r2SCAN meta-GGA predicts that Hf3ZnC2 (P6_3/mmc, #194) has an energy of formation of -0.80 eV per atom.
r2SCAN meta-GGA gives AgZn6Ga (Amm2, #38) a reflectance (450 nm) of 75 %, a reflectance (550 nm) of 89 %, a reflectance (633 nm) of 92 % and a reflectance (650 nm) of 92 %.
r2SCAN meta-GGA predicts that YAuZn4 (P-6m2) has an energy of formation of -0.43 eV per atom.
r2SCAN meta-GGA predicts that CaZnGe2 (P2_1/m, #11) has an interband ε2 (0.5 eV) of 33, an interband ε2 (0.75 eV) of 20, an interband ε2 (1 eV) of 17, an interband ε2 (1.25 eV) of 15, an interband ε2 (1.5 eV) of 13 and an interband ε2 (2 eV) of 13.
r2SCAN+U predicts that VOF2 (P2) has a mean Bader basin volume (V) of 7.2 Å³, a mean Bader basin volume (O) of 15.2 Å³ and a mean Bader basin volume (F) of 13.8 Å³.
r2SCAN meta-GGA predicts that K2B2Se3O10 (Pnma, #62) has an electron density of states mass of 5.5 m_e, an effective density of conduction states at 300 K of 3.2e+20 per cm³, a distance to the next conduction band of 0.00 eV, a hole mass of 8.1 m_e, a hole density of states mass of 8.6 m_e and an effective density of valence states at 300 K of 6.4e+20 per cm³.
r2SCAN meta-GGA gives RhPtIn (P6_3/mmc, #194) a states at the Fermi level of 0.65 per eV per atom.
r2SCAN meta-GGA predicts that Li4Si2H (Cmmm, #65) has an electrons per atom (filled shells, Si 3p) of 3.4, a band centre from the Fermi level (filled shells, Si 3p) of -2.94 eV, an electrons per atom (filled shells, H 1s) of 1.6 and a band centre from the Fermi level (filled shells, H 1s) of -5.05 eV.
r2SCAN meta-GGA gives Sr2AgZn4Al3 (P-4m2) a nearest neighbours (Zn–Al) of 2.57 Å, a nearest neighbours (Ag–Zn) of 2.62 Å and a nearest neighbours (Sr–Al) of 3.39 Å.
r2SCAN+rVV10 gives La2Te5 (Cmcm, #63) an interband ε2 (3 eV) of 6.8 and an interband ε2 (5 eV) of 9.8.
r2SCAN meta-GGA gives 121Sb Mössbauer spectroscopy of HfZr3Sb4 (R3, #146) a mean isomer shift against InSb of 1.01 mm/s.
r2SCAN meta-GGA predicts that Cu5Zn6 (Immm, #71) has a reflectance (450 nm) of 45 %, a reflectance (550 nm) of 83 %, a reflectance (633 nm) of 89 % and a reflectance (650 nm) of 89 %.
r2SCAN meta-GGA predicts that Na7Al3O8 (P-1) has a gap slope with pressure of 63.2 meV/GPa, a computed gap slope with log volume of -4.24 eV, a computed least direct gap slope with log volume of -4.23 eV and a hydrostatic bulk modulus of 67.0 GPa.
r2SCAN meta-GGA predicts that Tm2NiSn6 (Cmmm) has a wavelength (dip in reflectance) of 460 nm and a reflectance (dip in reflectance) of 54 %.
r2SCAN meta-GGA predicts that La2MgIr4Ge3 (P-4m2) (remark: metallic, and in good metals electrons carry most of the heat) has a bulk over shear modulus of 3.39, a longitudinal sound speed of 4.25 km/s, a transverse sound speed of 1.96 km/s, a mean sound speed of 2.21 km/s, a Debye temperature of 246 K and a minimum lattice thermal conductivity of 0.64 W/(m K).
r2SCAN meta-GGA gives Y2Rh3Sn5 (Cmc2_1, #36) an electrons per atom (filled shells, Y 4d) of 2.1, a band centre from the Fermi level (filled shells, Y 4d) of -2.46 eV, an electrons per atom (filled shells, Rh 4d) of 8.5, a band centre from the Fermi level (filled shells, Rh 4d) of -2.47 eV, an electrons per atom (filled shells, Sn 5s) of 1.3 and a band centre from the Fermi level (filled shells, Sn 5s) of -7.70 eV.
HSE06 hybrid DFT gives Na3Tl3CaBr8 (R-3m, #166) a computed least direct gap of 4.23 eV, a computed band gap with spin-orbit coupling of 3.39 eV and a computed least direct gap with spin-orbit coupling of 3.97 eV.
r2SCAN+U gives Li3Ni4O8 (C2/m, #12) an electron density of states mass of 3.5 m_e, an effective density of conduction states at 300 K of 1.7e+20 per cm³, a distance to the next conduction band of its spin of 0.09 eV, a distance to the conduction bottom of the other spin of 0.40 eV, a hole mass of 1.5 m_e and a hole density of states mass of 1.8 m_e.
r2SCAN meta-GGA gives Rb3NpO4(OH)2·3H2O (C2/c) an electrons per atom (filled shells, Rb 4p) of 6.0, a band centre from the valence band top (filled shells, Rb 4p) of -9.05 eV, an electrons per atom (filled shells, Np 6d) of 1.8, a band centre from the valence band top (filled shells, Np 6d) of -2.90 eV, an electrons per atom (filled shells, Np 5f) of 3.6 and a band centre from the valence band top (filled shells, Np 5f) of -1.52 eV.
r2SCAN meta-GGA predicts that Ca3Hf2ZrP6 (C2/m, #12) has a colour CIELAB (L*) of 72, a colour CIELAB (a*) of -5, a colour CIELAB (b*) of 17 and a colour CIELAB (C*) of 18.
r2SCAN meta-GGA predicts that cubic LaAlO3 has a mean Bader basin volume (La) of 16.6 Å³, a mean Bader basin volume (Al) of 3.0 Å³ and a mean Bader basin volume (O) of 11.6 Å³.
r2SCAN+rVV10 gives GdYH2Br4 (P-6m2, #187) a hole mass (in the ab plane) of 1.7 m_e and a hole mass (along c) of 1.1 m_e.
r2SCAN meta-GGA predicts that MgNi2Ga2 (P4/mbm) has a wavelength (dip in reflectance) of 390 nm and a reflectance (dip in reflectance) of 40 %.
r2SCAN meta-GGA gives LaPd2Au (R-3m, #166) a states at the Fermi level per eV per atom of its element (La 5d) of 0.62, a states at the Fermi level per eV per atom of its element (La 4f) of 0.042, a states at the Fermi level per eV per atom of its element (Pd 4d) of 0.12 and a states at the Fermi level per eV per atom of its element (Au 5d) of 0.094.
r2SCAN shifted to the HSE06 gap gives Li4Ge (P213) a refractive index at long wavelengths of 4.19, an electronic permittivity of 17.5, a refractive index at 589 nm of 4.68, an onset of direct absorption at 1 per μm of 0.84 eV, a computed onset above band gap of 0.39 eV and an onset of direct absorption at 10 per μm of 1.20 eV.
r2SCAN meta-GGA predicts that MgHfCoRh (P4mm, #99) has an electrons per atom (filled shells, Hf 5d) of 3.1, a band centre from the Fermi level (filled shells, Hf 5d) of -2.81 eV, an electrons per atom (filled shells, Co 3d) of 7.9, a band centre from the Fermi level (filled shells, Co 3d) of -1.91 eV, an electrons per atom (filled shells, Rh 4d) of 8.5 and a band centre from the Fermi level (filled shells, Rh 4d) of -2.81 eV.
r2SCAN meta-GGA gives LiZnBO3 (P-1) a hole mass (at 8° from [1−10]) of 1.8 m_e and a hole mass (at 8° from [111]) of 2.2 m_e.
r2SCAN+U+rVV10 gives K2PbVCl6 (P-1) a field gradient Vzz (K) of -1.04 ×10²¹ V/m², a field gradient's asymmetry (K) of 0.50, a quadrupole coupling size (K) of 1.52 MHz, a highest NQR line (K) of 0.790 MHz, a field gradient Vzz (Pb) of 3.39 ×10²¹ V/m² and a field gradient's asymmetry (Pb) of 0.57.
r2SCAN+rVV10 predicts that La2CuSe4 (P2_1/m, #11) has a volume of 24.6 Å³ per atom.
r2SCAN meta-GGA predicts that MgAgAu4Al2 (R-3m, #166) has an energy of formation of -0.34 eV per atom.
r2SCAN meta-GGA gives WC-type ZrS an interband ε2 (0.5 eV) of 15, an interband ε2 (0.75 eV) of 13, an interband ε2 (1 eV) of 13, an interband ε2 (1.25 eV) of 17, an interband ε2 (1.5 eV) of 19 and an interband ε2 (2 eV) of 20.
r2SCAN+rVV10 shifted to the HSE06 gap predicts that RbSnCl2F (P2_1/m, #11) has a refractive index at 589 nm (at 39° from c) of 1.84, a refractive index at 589 nm (at 22° from a) of 1.98 and a refractive index at 589 nm (along b) of 2.09.